{"compound": "InGaZnO4 (amorphous)", "system": "reaction In-O + H2S → In-SH + H-O of one molecule with one In-O bond, reaction at one typical 2.19 Å bond, where the attacked In has 6 O ligands and the departing O binds 4 In at 108°, 112° and 139° to that bond", "method": "r2SCAN+rVV10", "remark": "this method missed its lab check on reaction energies; a learned potential made the glass; other bonds change too; the search is unsure in glasses with a metal; the attacked bond doesn't fully break", "reaction Gibbs energy at 25 °C and 1 bar partial pressure of each gas [eV]": 2.78, "reaction Gibbs energy at 400 °C and 1 bar partial pressure of each gas [eV]": 3.45, "reaction Gibbs energy at 900 °C and 1 bar partial pressure of each gas [eV]": 4.30}